DFT results

## low-density a-InGaZnO$_{4}$ (ρ = 4.75 g/cm³), In atom (bonded to 6 O; 3.78 Å from the defect) at an O vacancy holding one H (charge +1; as H on metal; the missing O was bonded to 3 In; nearest metals In at 2.0 Å, In at 2.2 Å, In at 2.3 Å, Ga at 3.2 Å and Zn at 3.6 Å)
r2SCAN results
remark: such values missed their lab check, which had only other elements; a learned potential made the glass
¹¹⁵In C_Q: -243 MHz
quadrupolar asymmetry parameter η$_{Q}$: 0.81

## amorphous 5:1:6 indium-gallium-zinc oxide, In atom (bonded to 6 O; to 5 O without the defect; 3.36 Å from the defect) at interstitial H (charge -1; as H on metal; nearest metals Zn at 1.6 Å, In at 2.0 Å, Zn at 3.0 Å, Ga at 3.1 Å and Zn at 3.2 Å)
r2SCAN results
remark: such values missed their lab check, which had only other elements; a learned potential made the glass; usually not the lowest form at this charge
¹¹⁵In C_Q: 143 MHz
quadrupolar asymmetry parameter η$_{Q}$: 0.64

## amorphous 4:1:1 indium-gallium-zinc oxide, In atom (bonded to 5 O; to 4 O without the defect; 3.90 Å from the defect) at an O vacancy holding one H (charge +1; as H on metal; the missing O was bonded to 4 In; nearest metals In at 2.0 Å, In at 2.1 Å, In at 2.2 Å, In at 2.8 Å and In at 3.7 Å)
LAK on r2SCAN geometries results
remark: such values missed their lab check, which had only other elements; a learned potential made the glass
¹¹⁵In C_Q: -308 MHz

## indium zinc oxide (amorphous, 2 In per 1 Zn), In atom (bonded to 6 O at 2.14 to 2.33 Å), quenched sample no. 1, free of defects
HSE06 on r2SCAN geometries results
remark: such values missed their lab check, which had only other elements; a learned potential made the glass
¹¹⁵In C_Q: -118 MHz